First-principles data

Compound & Symmetry & Theory & Remark & Result & measured \\
\hline
Pd6Zn2P & P-62m & r2SCAN meta-GGA & - & average Bader charge of Pd -0.17 e; average Bader charge of Zn 0.47 e; average Bader charge of P 0.10 e & - \\
LiAg3TiSe4 & P-43m & r2SCAN+rVV10 & - & energy above hull (E_hull) 59 meV atom⁻¹; cohesive energy E_c 3.66 eV/atom; crystallographic density D_x 5.14 g/cm³ & - \\
Ca2GaBi2 intermetallic & No. 36 & r2SCAN+rVV10 & - & average Bader charge of Ca 1.37 e; average Bader charge of Ga -0.13 e; average Bader charge of Bi -1.31 e & - \\
CeFe2Al10 intermetallic & No. 63 & r2SCAN meta-GGA & metallic, and in good metals electrons carry most of the heat & bulk/shear modulus ratio 1.20; speed of sound (longitudinal) 6.88 km/s; shear wave velocity 4.33 km/s; v_m 4.77 km/s; θ_Debye 568 K; amorphous limit of the lattice thermal conductivity 1.4 W m⁻¹ K⁻¹ & - \\
cesium calcium zinc fluoride Cs3CaZn2F9 & No. 164 & r2SCAN shifted to the HSE06 gap & - & long-wavelength refractive index 1.56; high-frequency dielectric constant 2.42; 589 nm refractive index 1.56; static electronic birefringence 0.000; Δn at 589 nm 0.000; constringence 89 & - \\
ordered HgTe0.75S0.25 & No. 160 & r2SCAN+rVV10 & - & Hg–S nearest-neighbor distance 2.55 angstrom; Hg–Te nearest-neighbor distance 2.80 angstrom & - \\
Ag3In2Sn intermetallic & No. 63 & r2SCAN meta-GGA & - & CIE L* 89; redness (a*) 2; CIE b* 0.00; metric chroma C*_ab 2 & - \\
Hf3NiIr2Al3 & P-62m & r2SCAN meta-GGA & - & Hf-5d N(E_F) per eV per Hf atom 0.37; Ni-3d N(E_F) per eV per Ni atom 0.22; Ir-5d N(E_F) per eV per Ir atom 0.26; Al-3p N(E_F) per eV per Al atom 0.23 & - \\
TmNiAl4 intermetallic & No. 63 & r2SCAN meta-GGA & metallic, and in good metals electrons carry most of the heat & bulk/shear modulus ratio 1.56; speed of sound (longitudinal) 5.89 km/s; shear wave velocity 3.47 km/s; v_m 3.84 km/s; θ_Debye 447 K; amorphous limit of the lattice thermal conductivity 1.1 W m⁻¹ K⁻¹ & - \\
C12H14CaN4O8 & No. 15 & r2SCAN+rVV10 & - & C 2p orbital occupancy per atom 2.8; occupied C 2p band center relative to the valence band maximum -4.52 eV; O 2p orbital occupancy per atom 4.6; occupied O 2p band center relative to the valence band maximum -3.46 eV; N 2p orbital occupancy per atom 2.7; occupied N 2p band center relative to the valence band maximum -5.16 eV & - \\
cerium rhodium silicide Ce2Rh3Si5 & No. 72 & r2SCAN meta-GGA & - & stiffness coefficient c11 246 GPa; stiffness coefficient c12 98.3 GPa; stiffness coefficient c13 98.9 GPa; stiffness coefficient c22 209 GPa; stiffness coefficient c23 104 GPa; stiffness coefficient c33 197 GPa & - \\
silver vanadium selenide Ag2VSe4 & No. 111 & r2SCAN+rVV10 & - & DOS(E_F) 0.52 per eV per atom & - \\
Hf5Co4Rh & P4/mmm & r2SCAN meta-GGA & - & DOS at E_F with SOC 0.45 per eV per atom; cohesive energy with SOC 5.90 eV/atom & - \\
rubidium lithium thorium oxide RbLiThO3 & No. 63 & r2SCAN meta-GGA & - & Li quadrupolar coupling constant C_Q (absolute value) 0.168 MHz; frequency of the uppermost Li NQR line 0.088 MHz; electric field gradient V_zz at Th 62.2 ×10²¹ V/m²; η_Q(Th) 0.50; Th quadrupolar coupling constant C_Q (absolute value) 4679 MHz; frequency of the uppermost Th NQR line 1344 MHz & - \\
Tl5Po2Cl & No. 140 & r2SCAN+rVV10 & - & average Bader charge of Tl 0.39 e; average Bader charge of Po -0.60 e; average Bader charge of Cl -0.75 e & - \\
Na2Ti4O9 & C2/m & r2SCAN meta-GGA & - & m* of holes at 20° from the normal to (001) 21 m_0; m* of holes at 20° from the a-axis 29 m_0; m_h* along b 46 m_0 & - \\
scandium iron zinc boride Sc2Fe5ZnB2 & No. 127 & r2SCAN meta-GGA & - & electric field gradient V_zz at Sc 1.23 ×10²¹ V/m²; η_Q(Sc) 0.97; Sc quadrupolar coupling constant C_Q (absolute value) 6.55 MHz; frequency of the uppermost Sc NQR line 1.26 MHz; electric field gradient V_zz at Zn 1.78 ×10²¹ V/m²; η_Q(Zn) 0.00 & - \\
Ca2Cu7Ga & P-4m2 & r2SCAN meta-GGA & - & CIE L* 87; redness (a*) 3; CIE b* 9; metric chroma C*_ab 9 & - \\
UOs2 intermetallic & No. 227 & r2SCAN meta-GGA & - & interband contribution to ε_2 at 0.5 eV 119; interband contribution to ε_2 at 0.75 eV 81; interband contribution to ε_2 at 1 eV 73; interband contribution to ε_2 at 1.25 eV 70; interband contribution to ε_2 at 1.5 eV 47; interband contribution to ε_2 at 2 eV 29 & - \\
BaCaAu2Al2 intermetallic & No. 164 & r2SCAN meta-GGA & - & Ba 5p orbital occupancy per atom 6.0; occupied Ba 5p band center relative to the Fermi level -13.86 eV; Au 5d orbital occupancy per atom 9.7; occupied Au 5d band center relative to the Fermi level -4.86 eV; Al 3p orbital occupancy per atom 2.7; occupied Al 3p band center relative to the Fermi level -2.08 eV & - \\
orthorhombic perovskite yttrium orthoscandate & - & GW (G0W0 from r2SCAN) & - & computed band gap 7.1 eV & YScO3 (amorphous): band gap 6.0 eV (film) \\
Sc3Au4Ga2 intermetallic & No. 12 & r2SCAN meta-GGA & - & avg. Bader vol. (Sc) 11.2 Å3; avg. Bader vol. (Au) 24.9 Å3; avg. Bader vol. (Ga) 16.1 Å3 & - \\
CaGa2Al4 intermetallic & No. 65 & r2SCAN meta-GGA & - & heat of formation -0.2 eV/atom & - \\
CsCaMn2Br8 & P-3 & r2SCAN+U+rVV10 & - & magnetization 0.27 T; degree of spin polarisation at the Fermi energy 100 % & - \\